Simulation summary

| Compound | Method | Remark | Shortest interatomic distance to S at the top of the lowest hopping barrier [Å] | Perpendicular height at the transition state for the most favourable hop, referenced to the clean surface's highest atom [Å] | q_Bader(TS), lowest-barrier hop [e] | abs(μ_spin) on the adatom (Hirshfeld, easiest-hop saddle) [Bohr magnetons] |
|---|---|---|---|---|---|---|
| single Nb atom adsorbed on monolayer 1T-HfS2 | r²SCAN+rVV10 | may depend on the cell and k-mesh | 2.35 | 0.96 | 1.09 | 1.48 |